When tetragonal Sn2GeSi (P-4m2) (uniaxially strained by +0.5% along [110]) is calculated with r2SCAN, the energy relative to the unstrained structure is 0.140 meV atom⁻¹ and the uniaxial stress (tension positive) is 0.377 GPa.
When trigonal WMo2S6 (P3m1) (uniaxially strained by -1% along [11-20]) is calculated with PET-OMAD-S+D3(BJ) (machine-learned potential), the energy relative to the unstrained structure is 1.252 meV atom⁻¹ and the uniaxial stress (tension positive) is -2.428 GPa.
We ran LDA on orthorhombic SnGeSeTe (Pmc21) ((100) in-plane biaxial strain of -1%) and found that its energy relative to the unstrained structure is 1.005 meV atom⁻¹ and its average of the two in-plane principal stresses (tension taken as positive) is -0.628 GPa.
We ran SevenNet-l3i5 (machine-learned potential) on HfNbCrN3 (P3m1) (+1% uniaxial strain along [0001]) and found that its energy relative to the unstrained structure is 0.330 meV atom⁻¹ and its uniaxial stress (tension positive) is 1.032 GPa.
We ran PBEsol on monoclinic HfZrO4 (Pc) (-1.5% biaxial strain in (001), no Poisson relaxation) and found that its energy relative to the unstrained structure is 9.362 meV atom⁻¹ and its average of the two in-plane principal stresses (tension taken as positive) is -8.986 GPa.
When rhombohedral Mg3Al2O6 (R3m) ((0001) in-plane biaxial strain of -1.6%) is calculated with PBEsol, the energy relative to the unstrained structure is 5.744 meV atom⁻¹ and the average of the two in-plane principal stresses (tension taken as positive) is -5.473 GPa.
We ran PET-OMat-S (machine-learned potential) on tetragonal Ti2Fe4SnC (P4/mmm) ((100) in-plane biaxial strain of -1.2%) and found that its energy relative to the unstrained structure is 3.286 meV atom⁻¹ and its average of the two in-plane principal stresses (tension taken as positive) is -3.798 GPa.
When rock-salt LaP (Fm-3m) (+2.4% biaxial strain in the (001) plane, other dimensions held) is calculated with PET-OMat-S (machine-learned potential), the energy relative to the unstrained structure is 16.77 meV atom⁻¹ and the average of the two in-plane principal stresses (tension taken as positive) is 3.828 GPa.
When BiSbSeTe2 (C2/m) (-0.8% biaxial strain in the (100) plane) is calculated with PET-OMAD-S+D3(BJ) (machine-learned potential), the energy relative to the unstrained structure is 0.707 meV atom⁻¹ and the average of the two in-plane principal stresses (tension taken as positive) is -0.481 GPa.
We ran PET-OMAD-S (machine-learned potential) on trigonal InGaN2 (P3m1) ((11-20) in-plane biaxial strain of +1.5%) and found that its energy relative to the unstrained structure is 5.246 meV atom⁻¹ and its average of the two in-plane principal stresses (tension taken as positive) is 4.173 GPa.
We ran PBEsol on Ti3AlN (Pm-3m) (+3% uniaxial strain along [110]) (remark: doubtful) and found that its energy relative to the unstrained structure is 3.866 meV atom⁻¹.
When an isolated sheet of GaSe (uniaxial strain ε_yy = +3%, y in-plane and ⊥ shortest lattice vector) is calculated with r2SCAN+D3(BJ)-ATM, the energy relative to the unstrained structure is 6.503 meV atom⁻¹ and the uniaxial stress as force per unit width (positive for tension) is 2.239 N/m.
We ran r2SCAN+D3(BJ) on a sheet of ZnCl2 (-2% biaxial strain in its plane) and found that its energy relative to the unstrained structure is 8.094 meV atom⁻¹ and its average in-plane stress (tensile positive) is -1.440 N/m.
We ran PET-MAD-S 1.6 (machine-learned potential) on SnGe2O6 (C2/c) (+0.5% biaxial strain in the (001) plane) and found that its energy relative to the unstrained structure is 0.395 meV atom⁻¹ and its average of the two in-plane principal stresses (tension taken as positive) is 0.911 GPa.
When rhombohedral Y2Sc4InN7 (R3m) ((11-20) in-plane biaxial strain of +1%) is calculated with PET-MAD-S 1.6 (machine-learned potential), the energy relative to the unstrained structure is 3.153 meV atom⁻¹ and the average of the two in-plane principal stresses (tension taken as positive) is 3.945 GPa.
When HfO2 (P42/nmc) (-2% uniaxial strain along [001]) is calculated with PBEsol, the energy relative to the unstrained structure is 4.960 meV atom⁻¹ and the uniaxial stress (tension positive) is -7.131 GPa.
When rhombohedral Mg3ZnO4 (R-3m) ((0001) in-plane biaxial strain of -1%) is calculated with rigid-ion Morse (force field), the energy relative to the unstrained structure is 2.149 meV atom⁻¹ and the average of the two in-plane principal stresses (tension taken as positive) is -3.725 GPa.
We ran PBEsol on rhombohedral Mg4Zn3O7 (R3m) ((0001) in-plane biaxial strain of +1%) and found that its energy relative to the unstrained structure is 1.933 meV atom⁻¹ and its average of the two in-plane principal stresses (tension taken as positive) is 3.494 GPa.
When Be3MnAu3Hg (R3) (-1.5% biaxial strain in the (0001) plane) is calculated with PET-OMat-S (machine-learned potential), the energy relative to the unstrained structure is 3.504 meV atom⁻¹ and the average of the two in-plane principal stresses (tension taken as positive) is -2.539 GPa.
We ran Stillinger-Weber (force field) on greenockite (CdS) ((0001) in-plane biaxial strain of +1.6%) and found that its energy relative to the unstrained structure is 5.354 meV atom⁻¹ and its average of the two in-plane principal stresses (tension taken as positive) is 2.110 GPa.
We ran CHGNet 0.3.0 (machine-learned potential) on an isolated sheet of W2MoS5Se (uniaxial strain ε_xx = +1%, x ∥ shortest lattice vector) and found that its energy relative to the unstrained structure is 0.634 meV atom⁻¹ and its uniaxial stress as force per unit width (positive for tension) is 0.684 N/m.
When NaMnAs (P4/nmm) (+2.4% biaxial strain in the (110) plane) is calculated with MACE-MPA-0+D3(BJ) (machine-learned potential), the energy relative to the unstrained structure is 5.576 meV atom⁻¹ and the average of the two in-plane principal stresses (tension taken as positive) is 1.927 GPa.
We ran SevenNet-l3i5 (machine-learned potential) on RuFeS4 (P2/m) (+1.5% biaxial strain in the (010) plane) and found that its energy relative to the unstrained structure is 4.677 meV atom⁻¹ and its average of the two in-plane principal stresses (tension taken as positive) is 3.298 GPa.
When tetragonal W3MoO12 (P4) ((100) in-plane biaxial strain of -2.4%) is calculated with PET-MAD-S 1.6 (machine-learned potential), the energy relative to the unstrained structure is 8.580 meV atom⁻¹ and the average of the two in-plane principal stresses (tension taken as positive) is -4.333 GPa.